First-principles data

Crystal	Case	Theory	Remark	Result
gaseous Zr(OiPr)	name: isopropoxozirconium	CCSD(T)//ωB97X-D3(BJ)	not checked against measurements	ionization energy without geometry relaxation 6.07 eV; adiabatic IP 6.01 eV; vertical electron affinity EA_v 0.21 eV; adiabatic electron affinity E_ea 0.33 eV; anion vertical detachment energy 0.47 eV
gaseous Co(O2CH)	name: (formato)cobalt	CCSD(T)//ωB97X-D3(BJ)	not checked against measurements	ionization energy without geometry relaxation 7.81 eV; adiabatic IP 7.55 eV; vertical electron affinity EA_v 1.10 eV; EA_ad (rearranged anion structure) 1.32 eV
gaseous AlMe2(StBu)	name: (tert-butanethiolato)dimethylaluminium	B2GP-PLYP-D3(BJ)//ωB97X-D3(BJ)	not checked against measurements	ionization energy without geometry relaxation 8.75 eV; adiabatic IP 8.23 eV; adiabatic electron affinity E_ea 0.13 eV; anion vertical detachment energy 1.11 eV
gaseous PbMe	name: methyllead	PBE0-D3(BJ)//ωB97X-D3(BJ)	not checked against measurements	ionization energy without geometry relaxation 6.78 eV; adiabatic IP 6.77 eV; vertical electron affinity EA_v 0.64 eV; adiabatic electron affinity E_ea 0.68 eV; anion vertical detachment energy 0.70 eV
gaseous Nb(OEt)5	name: pentaethoxoniobium	ωB97M-V//ωB97X-D3(BJ)	not checked against measurements	ionization energy without geometry relaxation 9.47 eV; adiabatic IP 7.97 eV; adiabatic electron affinity E_ea 0.73 eV; anion vertical detachment energy 1.41 eV
gaseous ZrI3	name: zirconium triiodide	r²SCAN-D4//ωB97X-D3(BJ)	-	ionization energy without geometry relaxation 7.40 eV
gaseous BF3(NHMe2)	name: (dimethylamine)trifluoroboron	PBE0-D3(BJ)//ωB97X-D3(BJ)	not checked against measurements	ionization energy without geometry relaxation 11.82 eV; adiabatic ionization potential (cation consists of loosely bound fragments) 9.00 eV
gaseous SnMe3(NMe2)	name: (dimethylamido)trimethyltin	B2GP-PLYP-D3(BJ)//ωB97X-D3(BJ)	not checked against measurements	ionization energy without geometry relaxation 7.60 eV; adiabatic IP 6.98 eV
gaseous nPrOH	name: 1-propanol	B2GP-PLYP-D3(BJ)//ωB97X-D3(BJ)	-	ionization energy without geometry relaxation 10.67 eV; adiabatic IP 9.77 eV
gaseous Ru(allyl)I(CO)2	name: (allyl)dicarbonyliodoruthenium	PBE0-D3(BJ)//ωB97X-D3(BJ)	not checked against measurements	ionization energy without geometry relaxation 7.91 eV; adiabatic IP 7.82 eV; adiabatic electron affinity E_ea 2.06 eV
gaseous Si(vinyl)Cl3	name: trichloro(vinyl)silane	PBE0-D3(BJ)//ωB97X-D3(BJ)	not checked against measurements	ionization energy without geometry relaxation 10.54 eV; adiabatic IP 9.97 eV; adiabatic electron affinity E_ea 0.45 eV; anion vertical detachment energy 2.55 eV
gaseous AlF2Br	name: bromodifluoroaluminium	r²SCAN-D4//ωB97X-D3(BJ)	this method's mean absolute error is over its lab check's limit	ionization energy without geometry relaxation 11.66 eV